Computed values

Rb₂Mg₃GeP₄ (C222, No. 21), silicon on the phosphorus site, 1 out of 16 / HSE06 / cell parameter a: 5.991 Å / unit-cell edge length b: 14.53 Å / c lattice constant: 5.999 Å / mean distance between the dopant and its 4 nearest neighbours: 2.688 Å / relative variation of the volume per atom: 0.813 %
ordered InP₀.₅As₀.₅ (I2₁2₁2₁, No. 24), cadmium on the indium site (site 2 of 3), 1 out of 16 / r2SCAN / cell parameter a: 5.987 Å / unit-cell edge length b: 5.987 Å / c lattice constant: 24.13 Å / mean distance between the dopant and its 4 nearest neighbours: 2.598 Å / relative variation of the volume per atom: -0.159 %